DFT results

the (001) triclinic BaRe2O8·H2O surface [P-1] (top layer O, then O, O and Re, from the bulk band edges) was studied in HSE06, where its ionization potential equals 8.56 eV.

the (011) orthorhombic ThSe2 surface [Pnma] (top layer Se, then Se and Th, from the bulk band edges) was studied in r²SCAN+rVV10, where its ionization potential equals 5.54 eV.

the (101) tetragonal Na3PS4 surface [P-42_1c] (top layer half a plane of Na, then Na, from the bulk band edges) was studied in HSE06, where its ionization potential equals 4.90 eV.

the (111) cubic YNiSb surface [F-43m] (top layer Sb, then Ni, from the bulk band edges) was studied in r²SCAN, where its ionization potential equals 5.08 eV.

the (001) monoclinic HfSe3 surface [P2_1/m] (top layer 2 Se, then Hf, from the bulk band edges) was studied in HSE06, where its ionization potential equals 5.77 eV.

Within r²SCAN, the (101) tetragonal Mg2CdZnS4 surface [I-42m] (top layer half a plane of Mg, then S, from the bulk band edges) is found to have an ionization potential of 6.24 eV.

Within HSE06, the (001) tetragonal BaZrO3 surface [I4/mcm] (top layer BaO, then ZrO2, from the bulk band edges) is found to have an ionization potential of 4.62 eV.

Within HSE06, the (112) tetragonal ordered BeTe0.5Se0.5 surface [P-4m2] (top layer Be2TeSe, then Be2TeSe, from the bulk band edges) is found to have an ionization potential of 5.86 eV.

Within r²SCAN+rVV10, the (110) surface of C15H16AgN3O3S [P-1] (ending in 2 H (out of C2H5S) over half a plane of C, C2H3S (out of C2H5S) and C3H, from the bulk band edges) is found to have an ionization potential of 5.15 eV.

Within HSE06, the (010) orthorhombic ordered Hg0.5Cd0.5S surface [Pmn2_1] (top layer HgS, then HgS, from the bulk band edges) is found to have an ionization potential of 6.33 eV.

the (010) monoclinic SrP2 surface [P2_1/c] (top layer half a plane of Sr, then P, from the bulk band edges) was studied in HSE06, where its ionization potential equals 3.21 eV.

the (0001) rhombohedral Ba2SrWO6 surface [R-3] (top layer half a plane of Sr, then Ba, from the bulk band edges) was studied in r²SCAN, where its ionization potential equals 3.42 eV.